{"formula": "CrSO4·3H2O", "sg": "Cc, monoclinic", "xc": "r2SCAN+U and HSE06", "elastic tensor component C11 [GPa]": 53.2, "elastic tensor component C12 [GPa]": 27.3, "elastic tensor component C13 [GPa]": 31.3, "elastic tensor component C22 [GPa]": 60.2, "elastic tensor component C23 [GPa]": 28.5, "elastic tensor component C33 [GPa]": 107}
{"formula": "Hf2Ni2AlBi", "sg": "I-42d, tetragonal", "xc": "r2SCAN meta-GGA", "elastic tensor component C11 [GPa]": 249, "elastic tensor component C12 [GPa]": 73.7, "elastic tensor component C13 [GPa]": 69.9, "elastic tensor component C33 [GPa]": 244, "elastic tensor component C44 [GPa]": 74.9, "elastic tensor component C66 [GPa]": 74.7}
{"formula": "Ag3PtF7", "sg": "Cm, monoclinic", "xc": "r2SCAN meta-GGA", "elastic tensor component C11 [GPa]": 55.7, "elastic tensor component C12 [GPa]": 42.3, "elastic tensor component C13 [GPa]": 41.3, "elastic tensor component C22 [GPa]": 60.8, "elastic tensor component C23 [GPa]": 44.9, "elastic tensor component C33 [GPa]": 64.5}
{"formula": "LiSiON", "sg": "Pca21, orthorhombic", "xc": "r2SCAN meta-GGA", "elastic tensor component C44 [GPa]": 75.8, "elastic tensor component C55 [GPa]": 115, "elastic tensor component C66 [GPa]": 73.2}
{"formula": "K3Nb(O2)4", "sg": "I-42m, tetragonal", "xc": "r2SCAN meta-GGA", "elastic tensor component C11 [GPa]": 89.3, "elastic tensor component C12 [GPa]": 28.7, "elastic tensor component C13 [GPa]": 16.9, "elastic tensor component C33 [GPa]": 54.5, "elastic tensor component C44 [GPa]": 12.7, "elastic tensor component C66 [GPa]": 16.7}
{"formula": "TiRhSn", "sg": "Cm, monoclinic", "xc": "r2SCAN meta-GGA", "elastic tensor component C44 [GPa]": 60.4, "elastic tensor component C55 [GPa]": 54.1, "elastic tensor component C66 [GPa]": 53.3, "elastic tensor component C15 [GPa]": 30.2, "elastic tensor component C25 [GPa]": 5.7, "elastic tensor component C35 [GPa]": 10.6}
{"formula": "In2TeO6", "sg": "P321, trigonal", "xc": "r2SCAN meta-GGA", "elastic tensor component C11 [GPa]": 268, "elastic tensor component C12 [GPa]": 120, "elastic tensor component C13 [GPa]": 128, "elastic tensor component C33 [GPa]": 211, "elastic tensor component C44 [GPa]": 74.1, "elastic tensor component C14 [GPa]": 0.8}
{"formula": "Sr3Cr2HfO9", "sg": "C2, monoclinic", "xc": "r2SCAN+U and HSE06", "elastic tensor component C44 [GPa]": 116, "elastic tensor component C55 [GPa]": 111, "elastic tensor component C66 [GPa]": 111, "elastic tensor component C15 [GPa]": 6.6, "elastic tensor component C25 [GPa]": -0.5, "elastic tensor component C35 [GPa]": 2.0}
{"formula": "Cu2SiS3", "sg": "Cmc21, orthorhombic", "xc": "r2SCAN meta-GGA", "elastic tensor component C44 [GPa]": 32.3, "elastic tensor component C55 [GPa]": 34.5, "elastic tensor component C66 [GPa]": 37.4}
{"formula": "Au2SeS", "sg": "Cm, monoclinic", "xc": "r2SCAN+rVV10 and r2SCAN", "elastic tensor component C46 [GPa]": 4.1}
{"formula": "Cu(IO3)2", "sg": "P21", "xc": "r2SCAN and HSE06", "elastic tensor component C46 [GPa]": 1.0}
{"formula": "gamma-Li3PS4", "xc": "r2SCAN meta-GGA", "elastic tensor component C44 [GPa]": 13.5, "elastic tensor component C55 [GPa]": 16.7, "elastic tensor component C66 [GPa]": 14.9}